Calculated properties

1. tetragonal TiSc2SiC (P4/mmm, No. 123): MACE-MPA-0 (machine-learned potential) Hill shear modulus 76.77 GPa, E_VRH 188.0 GPa, elastic stiffness constant C11 208.2 GPa, elastic stiffness constant C12 47.65 GPa, elastic stiffness constant C13 60.75 GPa, elastic stiffness constant C33 281.8 GPa